1. LuRbP₂O₇ (P2₁/c, No. 14): r²SCAN effective electron mass at 13° to the [101̄] direction 0.50 m₀, effective electron mass in the b direction 0.52 m₀, effective electron mass at 6° to the [101] direction 0.56 m₀
2. Rh3Pt (C2/m): r²SCAN theoretical band gap including spin-orbit coupling 0.00 eV